PET-OMat-S (machine-learned potential) gives gamma-P3N5 a formation energy from the elements of -0.3 eV atom⁻¹. Experimentally, P3N5 (phase not stated) has a formation enthalpy of -71.4 kcal/mol (298 K). optB86b-vdW predicts that WAsBr [P3m1] has a formation energy from the elements of 0.0 eV atom⁻¹. GGA-PBE gives NiPdPtSi [Pmc2_1] (remark: doubtful: it includes the strain energy of another functional's geometry) a formation energy from the elements of -0.3 eV atom⁻¹. SevenNet-l3i5 (machine-learned potential) predicts that TiZrPb2O6 [Amm2] has a formation energy from the elements of -2.4 eV atom⁻¹. r²SCAN gives ordered Hf0.75Zr0.25O2 [Pmm2] (remark: doubtful: it includes the strain energy of another functional's geometry) a formation energy from the elements of -3.7 eV atom⁻¹. PET-OMAD-S (machine-learned potential) gives Ti4NbN5 [R-3m] a formation energy from the elements of -1.8 eV atom⁻¹. r2SCAN+rVV10 predicts that Mn2FePt9 [P4/mmm] (remark: doubtful: it includes the strain energy of another functional's geometry) has a formation energy from the elements of -0.5 eV atom⁻¹. MACE-MPA-0 (machine-learned potential) predicts that SnZn4Se5 [R-3m] has a formation energy from the elements of -0.4 eV atom⁻¹. rSCAN gives ZnMgSSe [R3m] (remark: doubtful: it includes the strain energy of another functional's geometry) a formation energy from the elements of -1.0 eV atom⁻¹. GGA-PBEsol gives VLiRb2S4 [Fddd] a formation energy from the elements of -1.2 eV atom⁻¹. PET-OMat-S (machine-learned potential) predicts that Fe8TaHf3 [P3m1] has a formation energy from the elements of -0.3 eV atom⁻¹. DFT-LDA predicts that ordered Sn0.0625Ge0.0625Si0.875 [P-42m] has a formation energy from the elements of 0.0 eV atom⁻¹. PET-OMAD-S (machine-learned potential) predicts that Cd2SSe [Cm] (Cm order with 56% unlike pairs) has a formation energy from the elements of -0.6 eV atom⁻¹. GGA-PBEsol gives stishovite (SiO2) (remark: doubtful: it includes the strain energy of another functional's geometry) a formation energy from the elements of -2.7 eV atom⁻¹. Experimentally, it has a formation enthalpy of -874.4 kJ/mol (stishovite, 298 K). r²SCAN gives Ta2HfO6 [P-3m1] (remark: doubtful: it includes the strain energy of another functional's geometry) a formation energy from the elements of -3.0 eV atom⁻¹. GGA-PBE predicts that Al7Pt3MoW [P312] has a formation energy from the elements of -0.4 eV atom⁻¹.